Calculated properties

Rh(111) (clean surface), surface Rh atom (bonded to 9 Rh, and to S of the adsorbate; 0.1 Å above the adsorbate-free surface's top heavy atom) beside intact adsorbed thiophene, adsorbate coverage of 1.01 per nm² / PBEsol ΔSCF on r2SCAN+rVV10 geometries (remark: its lab check passed, but had no case like this; at best metastable, as a reacted form is lower) / Rh 3d5/2 core-level binding energy relative to E_F (calibrated against one experimental peak) 307.10 eV / Rh 3d5/2 binding energy shift relative to the substrate peak -0.12 eV